r2SCAN+rVV10 run on a free-standing (011) film of 8 cation layers cut from polar orthorhombic (Pca21) HfO2, polar axis c, with 2 H2O taken up on each face per 37 Å² cell (remark: not checked against measurements) finished: mean bond length of O bound to 2 cations (at the polarization's negative face) = 2.03 Å, mean Bader charge of O bound to 2 cations (at the polarization's negative face) = -1.29 e, mean bond length of O bound to 3 cations (at the polarization's negative face) = 2.08 Å, mean Bader charge of O bound to 3 cations (at the polarization's negative face) = -1.29 e, mean bond length of OH bound to 1 cation (at the polarization's negative face) = 2.04 Å, mean Bader charge of OH bound to 1 cation (at the polarization's negative face) = -0.68 e